1. Na$_2$SnBr$_4$ (space group Cmmm), neutral Br vacancy defect (v$_{Br}$) (4-fold site), calculated in a cell of 28 atoms: optB86b-vdW M$_{tot}$ per cell 1 μB, largest atomic spin magnetic moment 0.224 μB
2. ferroelectric lithium niobate, Pt-for-Li substitution (Pt$_{Li}$), substitution level 1/14: optB86b-vdW M$_{tot}$ per cell 0.998 μB, largest atomic spin magnetic moment 0.714 μB
3. Li$_2$VGeO$_5$ (space group P4/nmm), Mg-for-Li substitution (Mg$_{Li}$), x_Mg = 12.5%: PBEsol M$_{tot}$ per cell 5 μB, largest atomic spin magnetic moment 0.931 μB
4. sinoite (disilicon dinitride oxide), Au-for-Si substitution (Au$_{Si}$), substitution level 1/16: r2SCAN M$_{tot}$ per cell 1 μB, largest atomic spin magnetic moment 0.259 μB
5. K4BeAs2 (space group R-3m), neutral K vacancy (4-fold site), 49-atom cell: r2SCAN+D3(BJ) M$_{tot}$ per cell 1 μB, largest atomic spin magnetic moment 0.034 μB
6. CaPb$_2$Br$_6$, Te-for-Br substitution (Te$_{Br}$) (next to 3 Pb) in a sheet, substitution level 1/18: r2SCAN M$_{tot}$ per cell 1 μB, largest atomic spin magnetic moment 0.541 μB
7. RbCrS$_2$O$_8$ (space group P$\bar{3}$), Te-for-S substitution (Te$_{S}$), substitution level 1/6: r2SCAN M$_{tot}$ per cell 9 μB, largest atomic spin magnetic moment 2.537 μB
8. wolframite-type scandium tantalate, Re-for-Ta substitution (Re$_{Ta}$), substitution level 1/4: r2SCAN M$_{tot}$ per cell 2 μB
9. RuIr$_3$Co$_3$ (space group P6$_3$/m), neutral Ru vacancy defect (v$_{Ru}$), calculated in a cell of 28 atoms: HISS (remark: doubtful) M$_{tot}$ per cell 38.08 μB
10. MgZn$_2$O$_3$ (space group Amm2), Cu-for-Zn substitution (Cu$_{Zn}$) (site 3 of 4), substitution level 1/8: r2SCAN+rVV10 M$_{tot}$ per cell 1 μB, largest atomic spin magnetic moment 0.665 μB
11. VCu$_5$Al$_2$ (space group Pmmm), neutral Cu on the vanadium site (Cu$_{V}$), calculated in a cell of 32 atoms: r2SCAN+rVV10 (remark: doubtful) M$_{tot}$ per cell 1.974 μB
12. Cs$_2$KRhF$_6$ (space group Fm$\bar{3}$m), Ba-for-K substitution (Ba$_{K}$), substitution level 1/4: PBEsol M$_{tot}$ per cell 1 μB, largest atomic spin magnetic moment 0.238 μB